Computed values

Compound	Symmetry	Case	Method	Heat of formation [eV atom⁻¹]	experiment
SnPdF6	No. 148	-	HSE06	-2.15	-
AgCu3V4O12	Im-3	-	PBE	-1.60	-
Ni3Cs4F12	No. 10	-	r2SCAN+U	-2.52	-
LuTl3F6	No. 14	spin-unpolarized	PBE	-2.67	-
LiH5TeO6	P1	-	r2SCAN+rVV10	-1.24	-
Pt3CeB	No. 99	-	r2SCAN	-0.97	-
CsAu2As	P41212	-	r2SCAN	-0.43	-
Co4TaP3	No. 44	-	r2SCAN	-0.41	-
RuTaB	No. 189	-	r2SCAN	-0.62	-
Ni12Lu2P7	No. 174	-	r2SCAN	-0.80	-
AcI3	Cmcm	-	r2SCAN+D4	-1.82	-
Rb2Mn3S4	Cm	-	r2SCAN	-1.28	-
MgPt(CN)2	C2/c	-	PBEsol	-0.14	-
TcZnF6	No. 148	-	r2SCAN	-2.52	-
KCaCl3	Pnma	-	r2SCAN	-2.57	formation enthalpy -1244.3 kJ/mol (orthorhombic, 298 K)
Ti7Sb	No. 229	-	PBE	-0.10	-